HSE06 gives an O$_2$ molecule at an interstitial site in amorphous InGaZnO with an In:Ga:Zn ratio of 2:1:3 (remark: a learned potential made the glass; not checked against measurements, and a related check on crystals missed) a standard deviation over sites beside voids of the transition level (0/-2) of 0.27 eV, a standard deviation over sites beside voids of the transition level (0/-1) of 0.33 eV and a standard deviation over sites beside voids of the transition level (-1/-2) of 0.38 eV.
HISS predicts that an interstitial O2 molecule in amorphous In-Ga-Zn oxide (In:Ga:Zn = 3:2:1) (remark: a learned potential made the glass; not checked against measurements, and a related check on crystals missed) has a standard deviation over sites beside voids of the transition level (0/-2) of 0.31 eV, a standard deviation over sites beside voids of the transition level (0/-1) of 0.46 eV and a standard deviation over sites beside voids of the transition level (-1/-2) of 0.28 eV.